Computed values

1. alpha-Al2O3 (space group R-3c), Ni(i), charge +1, spin 1/2, about Ci symmetry, nucleus: Al with 6 O at 1.84 to 1.97 Å, 3.67 Å from the atom with the most spin, mean of 2 alike: r2SCAN on HSE06 geometries quadrupole coupling constant C_Q(²⁷Al) 1.96 MHz, atomic spin population (Voronoi partitioning) 0.002 electrons
2. AlN, Hf(Al)-Ga(Al) associate, charge 0, spin 1/2, about C1 symmetry, nucleus: Al with 4 N at 1.87 to 1.90 Å, 5.33 Å from the atom with the most spin: r2SCAN on HSE06 geometries quadrupole coupling constant C_Q(²⁷Al) 2.22 MHz, atomic spin population (Voronoi partitioning) 0.009 electrons